- Hf4TiSi5 (space group Immm, No. 71): LDA (remark: doubtful: it includes the strain energy of another functional's geometry) enthalpy of formation -0.56 eV per atom
- HfNb3O8 (space group Immm, No. 71), -2.4% biaxial strain in the (001) plane: r2SCAN d_max from Nb to its first coordination shell 2.140 Å, ε_⊥ (normal to the (001) plane) 0.968 %
- AlGa3O6 (space group Cm, No. 8), +1% biaxial strain in the (010) plane: PBEsol strain energy E_s 1.948 meV/atom, mean in-plane stress σ_∥ (positive = tensile) 3.733 GPa
- ScNbO4 (space group Cmmm, No. 65): MACE-MPA-0 (machine-learned potential) (remark: without LO-TO splitting) highest optical phonon frequency at Γ 745 cm⁻¹